Calculated properties

At the LDA level, InAl₅As₆ (space group P3̄1m, trigonal) shows a volume of 18.6 Å³ per atom. At the PBEsol level, Li5TaO5 (space group C2/m) shows a lowest optical phonon at the zone centre (negative if imaginary) of 107.6 cm⁻¹, a mean lattice thermal conductivity at 300 K of 4.834 W/(m K) and a mean lattice thermal conductivity at 300 K with a single isotope of each element of 4.856 W/(m K). According to r2SCAN, CuAl2-type In₂Cu has a lowest optical phonon at the zone centre (negative if imaginary) of 69.50 cm⁻¹. At the r2SCAN level, SnCuPd₂ (space group Fmmm, orthorhombic) shows a volume of 15.3 Å³ per atom.